DFT results

a single Ga adatom on Si(111), with one Cl on each top Si atom by r2SCAN+rVV10 (remark: may depend on the cell and k-mesh) -> shortest distance to an Cl atom at the most stable adsorption site 2.68 Å, z$_{ad}$ − z$_{top}$(clean) at the lowest-energy site 1.44 Å, size of the adatom's Hirshfeld spin moment at its lowest-energy binding site 0.00 μB